Computed values

PBE0-D3(BJ) run on gas-phase reaction TaCl3 → TaCl2 + Cl (remark: a ground state's spin is unsure) finished: Ta-Cl distance to the leaving ligand in the reactant = 2.247 Å, total Wiberg-Mayer bond order to the leaving ligand = 1.11, relaxed force constant of the bond that breaks = 217 N/m, Bader charge on the leaving ligand in the reactant = -0.58 e, electronic dissociation energy to unrelaxed fragments = 479 kJ/mol
PBE0-D3(BJ) run on gas-phase reaction TaCl2(OiPr)3 → TaCl(OiPr)3 + Cl finished: Ta-Cl distance to the leaving ligand in the reactant = 2.426 Å, total Wiberg-Mayer bond order to the leaving ligand = 0.68, relaxed force constant of the bond that breaks = 142 N/m, Bader charge on the leaving ligand in the reactant = -0.66 e, electronic dissociation energy to unrelaxed fragments = 530 kJ/mol